DFT results

When Ge on Ti's site in anatase TiO2 (I41/amd) (charge +1, spin 1/2, about Cs symmetry, nucleus: Ti with 6 O at 1.87 to 2.30 Å, 2.3 Å from the atom with the most spin) is calculated with HSE, the A<sub>iso</sub>(⁴⁷Ti) is 1.55 MHz, the ⁴⁷Ti anisotropic hyperfine coupling b (A∥ = a + 2b) is 0.03 MHz, the ⁴⁷Ti QCC is 27.6 MHz, the quadrupolar asymmetry parameter η<sub>Q</sub> is 0.31, the Voronoi atomic spin population ρ is -0.009 electrons and the local s-channel spin population (PAW-sphere projection) is -0.001 electrons.